DFT results

formula & space group & theory & remark & result \\
\hline
Ca$_5$Au$_6$Si$_4$ & No. 8 & r2SCAN meta-GGA & - & Ca-3d N(E$_F$) per eV per Ca atom 0.35; Au-5d N(E$_F$) per eV per Au atom 0.075; Si-3p N(E$_F$) per eV per Si atom 0.38 \\
C$_4$H$_{11}$NO$_4$ & No. 4 & r2SCAN+rVV10 & - & E$_f$ -0.63 eV atom⁻¹ \\
Ba2Zn3In4Ga & P-4m2 & r2SCAN meta-GGA & - & wavelength of the dip in R(λ) 540 nm; reflectance at the local minimum of the reflection spectrum 54 % \\
Rh2IrAl3 & P4/mmm & r2SCAN meta-GGA & - & reflectance at 450 nm 41 %; reflectance at 550 nm 44 %; reflectance at 633 nm 47 %; reflectance at 650 nm 47 % \\
Al2Cr4Se9 & P-3c1 & r2SCAN shifted to the HSE06 gap & - & n$_∞$ 3.44; high-frequency dielectric constant ε$_∞$ 11.8; index of refraction n for 589 nm light 3.97; zero-frequency electronic birefringence Δn(0) 0.094; birefringence Δn at 589 nm 0.319; absorption threshold for vertical transitions at α = 1 μm⁻¹ 1.31 eV \\
UAu$_2$Si$_2$ & No. 139 & r2SCAN meta-GGA & - & per-atom electron population of the occupied U(6d) states 2.6; uranium 6d band centre (filled states only, Fermi level at zero) -3.49 eV; per-atom electron population of the occupied U(5f) states 3.1; uranium 5f band centre (filled states only, Fermi level at zero) -0.53 eV; per-atom electron population of the occupied Au(5d) states 9.6; gold 5d band centre (filled states only, Fermi level at zero) -5.80 eV \\
La$_6$CoIr$_2$ & No. 14 & r2SCAN meta-GGA & - & shortest La–Co distance 2.62 Å; shortest La–Ir distance 2.86 Å \\
Ti$_2$Rh$_3$Cu & No. 164 & r2SCAN meta-GGA & - & shortest Ti–Rh distance 2.47 Å; shortest Rh–Cu distance 2.61 Å \\
CaFeIrP$_2$ & No. 119 & r2SCAN meta-GGA & - & absolute value of the spin moment μ$_S$ at the Fe site (SOC included) 2.10 μB \\
NdMn$_3$V$_4$O$_{12}$ & No. 148 & r2SCAN+U & 4f levels left out; 4f moments left out & pressure derivative of the band gap -3.2 meV/GPa; calculated dE_g/d ln V 0.69 eV; calculated V(∂E$_g$^dir/∂V) 0.54 eV; relative change in magnetic moment per unit volumetric strain, (dM/M)/(dV/V) 0.22; bulk modulus (K) 216 GPa \\
Y$_5$AgGa$_2$ & No. 140 & r2SCAN meta-GGA & - & unscreened intraband plasma energy 1.64 eV; lowest plasmon energy 12.85 eV; quasi-static Q$_{LSPR}$ (−ε$_1$/ε$_2$) at 633 nm 0.74; solar-weighted absorptance of an optically thick sample 42 %; VLT (10 nm film) 45 %; spectral extent of optical hyperbolicity 0.00 eV \\
Ta4W3Pd & Pmmm & r2SCAN meta-GGA & - & density of states at the Fermi level with spin-orbit coupling 0.73 per eV per atom \\
Fr$_2$CoSiO$_4$ & No. 36 & r2SCAN+U & - & absolute value of the spin moment μ$_S$ at the Co site (SOC included) 2.47 μB \\
Ba$_2$HfZrSe$_6$ & No. 225 & HSE06 hybrid DFT & - & calculated direct band gap 0.78 eV; calculated energy gap including spin-orbit interaction 0.66 eV; calculated minimum vertical band gap in the presence of SOC 0.66 eV \\
A15 Ta$_3$Sn & - & r2SCAN meta-GGA & - & density of electronic states at ε$_F$ 1.21 per eV per atom \\
Sc$_3$Ga & No. 71 & r2SCAN meta-GGA & - & unscreened intraband plasma energy 3.26 eV; minimum unscreened ħω_p over polarizations 2.87 eV; lowest plasmon energy 13.68 eV; solar-weighted absorptance of an optically thick sample 45 %; VLT (10 nm film) 25 %; spectral extent of optical hyperbolicity 0.00 eV \\